Compound & Symmetry & System & experiment & Theory & Remark & Result \\
\hline
CsCl-type CdSr & - & - & - & r2SCAN meta-GGA & - & mean density of states in a window of roughly ±0.2 eV centred on EF 0.708 states/eV per atom; mean carrier speed at the Fermi energy 6.185 10⁵ m/s \\
germanium dioxide & #181 & - & GeO2 (rutile, P42/mnm): band gap = 4.68 eV & DFT (PBEsol) & doubtful & calculated lowest direct bandgap 3.017 eV \\
AlAg & #166 & under uniaxial strain of +0.8% in the [0001] direction & - & DFT (PBE) & - & mean density of states in a window of roughly ±0.2 eV centred on EF 0.334 states/eV per atom; mean carrier speed at the Fermi energy 10.23 10⁵ m/s; strain-induced change in total energy 0.549 meV/atom; uniaxial stress (tension positive) 1.131 GPa \\
Ga2FeSe4 & #121 & - & - & PET-OMat-S (machine-learned potential) & - & formation energy -0.44 eV per atom \\